Simulation summary

Crystal & Symmetry & System & Functional & Theoretical VBM–CBM gap [eV] \\
\hline
SrMgZnGe₂(100) slab & I4̄m2, #119 & 8.8 Å film & HSE06 hybrid DFT & 0.00 \\
Be₃HgS₄ & P4̄3m, #215 & - & SCAN0 & 4.36 \\